DFT results

compound, symmetry, case, theory, remark, transition level above valence band (+4/+2) [eV], transition level below conduction band (+4/+2) [eV]
zinc-blende AlAs, F-43m, O on As's site next to a vacancy of As, HSE06 hybrid DFT, the host may rearrange around O_As–v_As(+2); O_As–v_As can rearrange into a lower defect; at or just beyond a band edge in HSE06, -0.09, 2.18